optPBE-vdW predicts that a neutral Sn monovacancy (site 1 of 3) in In$_2$Sn$_3$S$_7$ [P2$_1$/m] (48-atom supercell, referenced to the pure elements) (remark: doubtful: it includes the strain energy of another functional's geometry) has a defect formation energy of 1.80 eV.
r2SCAN gives a neutral N monovacancy (site 6 of 8) in ScInAl$_6$N$_8$ [P3m1] (64-atom supercell, referenced to the pure elements) a defect formation energy of 5.74 eV.
LDA predicts that a neutral Mg monovacancy in Mg$_2$IrSi$_2$ [P4/mbm] (40-atom supercell, referenced to the pure elements) has a defect formation energy of 1.70 eV.
MACE-MPA-0+D3(BJ) (machine-learned potential) predicts that the neutral H interstitial in ordered W$_{0.5}$Mo$_{0.5}$S$_2$ [P-6m2] (24-atom supercell, referenced to the pure elements) has a defect formation energy of 0.84 eV.
PBEsol predicts that a neutral In monovacancy in La$_2$Sc$_2$In$_2$O [I4/mmm] (35-atom supercell, referenced to the pure elements) has a defect formation energy of 2.64 eV.
r2SCAN+rVV10 gives the neutral He interstitial in KAgRuCl$_6$ [P312] (27-atom supercell, referenced to the pure elements) a defect formation energy of 0.01 eV.
mBEEF predicts that the neutral Li interstitial in GeSi$_{11}$ [P31m] (36-atom host supercell, Si-rich regime) (remark: doubtful: it includes the strain energy of another functional's geometry) has a defect formation energy of 0.38 eV.
PBEsol predicts that a neutral Al-on-As antisite (site 6 of 7) in Ga$_3$Al$_5$As$_7$Sb [Cm] (32-atom supercell, referenced to the pure elements) has a defect formation energy of 3.50 eV.
HSE06 gives a neutral C-on-Ge antisite (site 3 of 6) in Ge6Si5C3 [Cm] (28-atom cell, from the pure elements) (remark: doubtful: it includes the strain energy of another functional's geometry) a defect formation energy of 1.68 eV.
r2SCAN gives a neutral Al-on-Rh antisite in Rh2CuAl [P4/mmm] (32-atom cell, from the pure elements) a defect formation energy of -0.41 eV.
N12 gives a neutral Ge-on-Si antisite (next to 3 Ge and 1 Si) in ordered Si$_{0.5}$Ge$_{0.5}$ [P2$_1$/m] (48-atom host supercell, Ge-rich regime) (remark: doubtful: it includes the strain energy of another functional's geometry) a defect formation energy of 0.00 eV.
PET-OMat-S (machine-learned potential) gives a neutral Ni-on-Co antisite (next to 7 Co, 1 Mo, 1 Ni and 3 Ta) in Ta$_2$MoCo$_8$Ni [P3m1] (36-atom supercell, referenced to the pure elements) a defect formation energy of -0.09 eV.